Q: What does r2SCAN+rVV10 give for the (010) surface of Pr3GaTe2 (Fddd)?
A: The surface energy is 0.72 J/m2.

Task: estimate the r2SCAN result for Ba₆ZrO₈(511) surface (Fm3̄m).
Answer: surface energy 0.64 J/m2

Q: What does r2SCAN give for Mg₃TaIr₄ (P4/mmm)?
A: The bulk modulus is 193 GPa.

Q: What does r2SCAN give for HfZrN₂ (R3̄m)?
A: The phonon-limited resistivity at 300 K is 18.8 μΩ cm.

Task: estimate the Boltzmann equation in r2SCAN+rVV10 result for chalcopyrite ZnGeSb2 (I-42d).
Answer: share of the lattice thermal conductivity that is tunnelling between modes at 300 K by the Boltzmann equation in r2SCAN 0.84 %, ratio of the best direction's lattice thermal conductivity to the worst's at 300 K by the Boltzmann equation in r2SCAN 1.04, lattice thermal conductivity in its worst direction at 300 K by the Boltzmann equation in r2SCAN 16.29 W/(m K), mean width of the phonons, as a share of their frequency, at 300 K by the Boltzmann equation in r2SCAN 0.63 % and mean lattice thermal conductivity at 300 K by the Boltzmann equation in r2SCAN 16.76 W/(m K)

Q: What does r2SCAN give for PdAu (I4₁/amd)?
A: The net moment is 0.00 μB/atom.

Q: What does rev-vdW-DF2 give for Sr₂PtGa (Amm2)?
A: The density is 6.42 g/cm³, the energy above competing phases is 12 meV/atom and the states at Fermi level is 0.65 per eV per atom.

Q: What does r2SCAN give for filled beta-Mn-type Mo₃Pd₂N(211) surface?
A: The work function is 4.24 eV.

Q: What does r2SCAN with independent particles and r2SCANh's gap, at long wavelengths give for ZnMoO₄ (P2/c) (gap: own, wavelength: 589, thickness: 500)?
A: The long-wave refractive index by independent particles is 2.385 and the long-wave birefringence by independent particles is 0.201.

Task: estimate the HSE06 result for KHgI₃ (Pna2₁).
Answer: theoretical least direct gap 2.88 eV and theoretical band gap with spin-orbit coupling 2.60 eV

In the lab, NiWO4 (P2/c) shows a static permittivity of 19.7 (298 K, eps33, at 5-500 kHz).
Q: What does r2SCAN+U, with HSE06's ε∞ give for wolframite-type NiWO₄?
A: The static permittivity is 14.6.

When BaTiO3 (P4mm) is measured, the thermal conductivity is 4.8 W/(m K) (250 K).
Task: estimate the Boltzmann equation in r2SCAN result for rhombohedral BaTiO₃.
Answer: share of the lattice thermal conductivity that is tunnelling between modes at 300 K by the Boltzmann equation in r2SCAN 5.33 %, ratio of the lattice thermal conductivity in r2SCAN at 300 K in the best direction to that in the worst 1.08, lattice thermal conductivity in r2SCAN at 300 K in the worst direction 6.95 W/(m K), mean width of the phonons, as a share of their frequency, in r2SCAN at 300 K 2.5 % and mean lattice thermal conductivity at 300 K by the Boltzmann equation in r2SCAN 7.34 W/(m K)

Q: What does r2SCAN+rVV10 give for the (010) surface of Pm2Se5 (Cmcm)?
A: The work function is 5.74 eV.

Task: estimate the r2SCAN result for MgNi₃Si₂ (P6₃/mmc).
Answer: plasma energy in r2SCAN 5.61 eV, resistivity at 300 K of a square wire 8 nm wide in r2SCAN 17.5 μΩ cm, phonon-limited resistivity at 77 K by Ziman's formula in r2SCAN 1.45 μΩ cm, Drude lifetime of the electrons at 300 K in r2SCAN 14.5 fs, rise of the phonon-limited resistivity with temperature at 300 K in r2SCAN 0.379 % per K and ratio of the highest to the lowest resistivity by direction in r2SCAN 2.82

Task: estimate the r2SCAN result for Y₃Te₄ (Cmmm).
Answer: density 5.58 g/cm³, energy above competing phases -6 meV/atom, cohesive energy 4.74 eV/atom and states at Fermi level 0.29 per eV per atom

Task: estimate the r2SCAN+U+rVV10 with independent particles and r2SCAN+U+rVV10's gap, where absorption reaches 1 per μm result for Cs2NaMoBr6 (Fm-3m) (remark: 0.63 eV above the gap).
Answer: photon energy at which absorption reaches 1 per μm 3.58 eV

Task: estimate the r2SCAN result for Sr2CuO2Cl (R-3m).
Answer: density 3.99 g/cm³, energy above competing phases -1 meV/atom and cohesive energy 4.80 eV/atom

Task: estimate the Boltzmann equation in r2SCAN result for LaSb₃O₉ (Cmcm).
Answer: share of the lattice thermal conductivity that is tunnelling between modes at 300 K by the Boltzmann equation in r2SCAN 5.00 %, ratio of the best direction's lattice thermal conductivity to the worst's at 300 K by the Boltzmann equation in r2SCAN 1.71, lattice thermal conductivity in its worst direction at 300 K by the Boltzmann equation in r2SCAN 5.21 W/(m K), mean width of the phonons, as a share of their frequency, at 300 K by the Boltzmann equation in r2SCAN 1.30 % and mean lattice thermal conductivity in r2SCAN at 300 K 6.98 W/(m K)

Task: estimate the r2SCAN+rVV10 result for SmBi₃S₆(101̄) surface (P2₁/m).
Answer: surface energy 0.46 J/m2

Task: estimate the r2SCAN result for HfTa3N4 (Pm-3m).
Answer: net moment 0.00 μB/atom

Q: What does r2SCAN+rVV10 give for MoRuBe (Ima2)?
A: The bulk modulus is 269 GPa.

Task: estimate the r2SCAN result for AsTeSe2 (P1) (gap: HSE06, wavelength: 589, thickness: 500).
Answer: theoretical Kane energy of the transition across the least direct gap 0.08 eV

Task: estimate the Boltzmann equation in r2SCAN+U result for AlCrW2O8 (P2/c).
Answer: share of the lattice thermal conductivity that is tunnelling between modes at 300 K by the Boltzmann equation in r2SCAN+U 4.21 % and mean width of the phonons, as a share of their frequency, at 300 K by the Boltzmann equation in r2SCAN+U 1.20 %

Task: estimate the the Boltzmann equation for a metal (on r2SCAN's electron-phonon coupling, with PBEsol's spin-orbit correction) result for Pt₇Sb (Fm3̄m).
Answer: mean free path of electrons at 300 K in r2SCAN, with any correction for spin-orbit coupling 2.6 nm, phonon-limited resistivity at 300 K 70.98 μΩ cm, resistivity at 300 K of a square wire 8 nm wide in r2SCAN, with any correction for spin-orbit coupling 83.4 μΩ cm, Drude lifetime of the electrons at 300 K in r2SCAN, with any correction for spin-orbit coupling 6.9 fs, ratio of the highest to the lowest resistivity by direction in r2SCAN, with any correction for spin-orbit coupling 1.00 and phonon-limited resistivity at 300 K along the best direction in r2SCAN, with any correction for spin-orbit coupling 70.98 μΩ cm